DFT results

r2SCAN meta-GGA gives the (0001) face of rhombohedral In₂O₆SnZn (R3) (remark: may be polar) a surface energy of 1.18 J/m².
r2SCAN meta-GGA gives the (011̄1) face of trigonal As₂MgMn₂ (P3̄m1) a surface energy of 0.96 J/m².
r2SCAN meta-GGA predicts that the (001) face of tetragonal Al₁₆Ni₃Sc₄ (P4/mmm) (NM calculation) has a surface energy of 1.30 J/m².
r2SCAN meta-GGA gives the (101̄1) face of rhombohedral Li₂O₁₁Ta₄ (R3̄c) a surface energy of 1.19 J/m².
r2SCAN meta-GGA gives the (120) face of orthorhombic N₄PuSr₃ (Fmm2) a surface energy of 1.14 J/m².
r2SCAN meta-GGA gives the (312̄) face of monoclinic BaCoN₂Sr (C2/m) a surface energy of 0.58 J/m².
r2SCAN meta-GGA gives the (001) face of monoclinic CdCu₂Se₃SiTe (Cm) a surface energy of 0.29 J/m².
r2SCAN meta-GGA predicts that the (100) face of tetragonal Ba₂Ga₇Pd (P4mm) has a surface energy of 0.79 J/m².
r2SCAN meta-GGA gives the (111) surface of ZnAl2Se4 (Fd-3m) (remark: may be polar) a surface energy of 0.93 J/m².
r2SCAN meta-GGA predicts that the (011̄3) face of trigonal AgIn₃Sr₂ (P3m1) has a surface energy of 0.62 J/m².
r2SCAN+rVV10 predicts that the (100) face of monoclinic Ba₂O₁₀W₃ (C2/m) has a surface energy of 0.86 J/m².
r2SCAN meta-GGA gives the (110) face of cubic Fe₇Ir (Im3̄m) a surface energy of 2.51 J/m².
r2SCAN+rVV10 predicts that the (100) face of perovskite strontium hafnium sulfide has a surface energy of 0.81 J/m².
r2SCAN meta-GGA predicts that the (21-31) surface of ZrRu6P4 (P-6m2) has a surface energy of 2.21 J/m².
r2SCAN meta-GGA gives the (331) face of cubic IrMgY₄ (F4̄3m) a surface energy of 1.13 J/m².
r2SCAN meta-GGA gives the (11-23) surface of Zn3ScGaO6 (R3m) a surface energy of 1.41 J/m².
r2SCAN+U gives the (10-14) surface of Ni2FeSbO6 (R3) (remark: may be polar) a surface energy of 1.56 J/m².
r2SCAN meta-GGA gives the (303̄1) face of hexagonal BaGa₆Pd₄ (P6̄m2) a surface energy of 0.95 J/m².
r2SCAN meta-GGA predicts that the (103) surface of CuInSnSe4 (Imma) has a surface energy of 0.37 J/m².
r2SCAN meta-GGA predicts that the (011̄2) face of rhombohedral Au₂HgIn₂Sn (R3m) has a surface energy of 0.55 J/m².
r2SCAN meta-GGA gives the (101) surface of Zn3SeS2 (Cc) a surface energy of 0.50 J/m².
r2SCAN meta-GGA predicts that the (101) surface of Ba4Ce2In2O11 (Pm) has a surface energy of 0.82 J/m².
r2SCAN+rVV10 predicts that the (111̄) face of triclinic Nb₂O₁₁Sr₆ (P1) (remark: may be polar) has a surface energy of 1.24 J/m².
r2SCAN meta-GGA gives the (112) face of orthorhombic Ga₃GeRhY (Cmcm) a surface energy of 1.03 J/m².